Computed values

We ran DFT (r2SCAN) on TiRh₂Pd intermetallic in P4/mmm, no. 123 and found that its Bader volume averaged over Ti sites is 9.1 Å³, its Bader volume averaged over Rh sites is 16.0 Å³ and its Bader volume averaged over Pd sites is 15.6 Å³.
We ran DFT (r2SCAN) on Nb₂Cr₄Ga₃C₃ (niobium chromium gallium carbide) in C2/c, no. 15 and found that its n(Nb 4d) per atom summed over filled states is 4.1, its E_F-referenced center of mass of the occupied Nb 4d partial DOS is -3.54 eV, its n(Cr 3d) per atom summed over filled states is 5.1, its E_F-referenced center of mass of the occupied Cr 3d partial DOS is -2.77 eV, its n(Ga 4s) per atom summed over filled states is 1.0 and its E_F-referenced center of mass of the occupied Ga 4s partial DOS is -7.27 eV.
We ran DFT (r2SCAN) on La3Ag4In2 in C2/m and found that its N(E_F) is 0.76 per eV per atom.
We ran r²SCAN+rVV10 on NaAg₂YBr₆ (sodium silver yttrium bromide) in R3, no. 146 and found that its DOS effective mass m_d* of the conduction band is 0.36 m0, its conduction-band effective DOS at room temperature is 5.4e+18 cm⁻³, its energy separation between the two lowest conduction bands is 0.81 eV, its hole effective mass is 1.6 m0, its hole density-of-states effective mass is 7.4 m0 and its 300 K effective density of valence-band states N_V is 5.1e+20 cm⁻³.
When GaRuSbO₆ in P4₂nm, no. 102 is calculated with DFT (r2SCAN), the principal EFG component V_zz at the Ga site is 2.64 ×10²¹ V/m², the EFG asymmetry (Ga) is 0.33, the magnitude of e²qQ/h at the Ga site is 10.9 MHz, the highest zero-field quadrupole resonance frequency of the Ga nuclei is 5.56 MHz, the principal EFG component V_zz at the Ru site is 18.3 ×10²¹ V/m² and the EFG asymmetry (Ru) is 0.14.
When Ca₂RhGa₃ intermetallic in P6₃/mmc, no. 194 is calculated with DFT (r2SCAN), the Im ε_inter at ħω = 0.5 eV is 58, the Im ε_inter at ħω = 0.75 eV is 27, the Im ε_inter at ħω = 1 eV is 32, the Im ε_inter at ħω = 1.25 eV is 22, the Im ε_inter at ħω = 1.5 eV is 17 and the Im ε_inter at ħω = 2 eV is 21.
We ran r²SCAN+rVV10 on CsTaBr6 in F-43m and found that its DOS effective mass m_d* of the conduction band is 4.9 m0, its conduction-band effective DOS at room temperature is 2.8e+20 cm⁻³, its energy separation between the two lowest conduction bands is 0.00 eV, its hole effective mass is 1.8 m0, its hole density-of-states effective mass is 7.3 m0 and its 300 K effective density of valence-band states N_V is 4.9e+20 cm⁻³.
We ran r²SCAN+rVV10 on Rb₃Ca₂SnCl₉ (rubidium calcium tin chloride) in P-3m1, no. 164 and found that its calculated SOC-corrected minimum direct gap is 4.10 eV.
When C₆H₁₃CdNO₉ in P2₁, no. 4 is calculated with r²SCAN+rVV10, the n(N 2p) per atom summed over filled states is 4.2, the normalized first moment of the occupied N 2p projected density of states about the VBM is -6.99 eV, the n(H 1s) per atom summed over filled states is 0.5, the normalized first moment of the occupied H 1s projected density of states about the VBM is -6.10 eV, the n(Cd 4d) per atom summed over filled states is 10 and the normalized first moment of the occupied Cd 4d projected density of states about the VBM is -5.77 eV.
We ran hybrid DFT (HSE06) on C₁₅H₁₃N₃O₄ in P2₁, no. 4 and found that its calculated lowest direct bandgap is 2.60 eV and its calculated band gap in the presence of spin-orbit coupling is 2.54 eV.
We ran DFT (r2SCAN) on Hf₂TiB₂ (hafnium titanium boride) in Immm, no. 71 and found that its ħω_p is 2.95 eV, its r.m.s. Fermi speed is 3.72 ×10⁵ m/s, its figure of merit ρ_0λ is 22.5 ×10⁻¹⁶ Ω m², its min. plasma freq. is 2.53 eV, its maximum plasma frequency is 3.64 eV and its best-axis ρλ is 15.3 ×10⁻¹⁶ Ω m².
When Pt₃Cu intermetallic in R-3m, no. 166 is calculated with DFT (r2SCAN), the Bader volume averaged over Pt sites is 15.7 Å³ and the Bader volume averaged over Cu sites is 10.7 Å³.
When EuF₃ (europium(III) fluoride) in P-3m1, no. 164 is calculated with DFT (r2SCAN), the shortest Eu–F bond length is 2.22 Å.
When Pr₂Be₂SiO₇ in P-42₁m, no. 113 is calculated with r²SCAN shifted to the HSE06 gap, the refractive index perpendicular to the c axis at 589 nm is 1.86 and the refractive index at 589 nm for light polarized along c is 1.83.
We ran r²SCAN+rVV10 on PtIrTe₆ (platinum iridium telluride) in R-3, no. 148 and found that its optical dielectric constant (real part, 633 nm) is 6.2 and its imaginary part of the dielectric function at 633 nm is 29.
We ran hybrid DFT (HSE06) on K₃Br₂Cl in P-3m1, no. 164 and found that its calculated lowest direct bandgap is 5.78 eV, its calculated band gap in the presence of spin-orbit coupling is 5.62 eV and its calculated SOC-corrected minimum direct gap is 5.62 eV.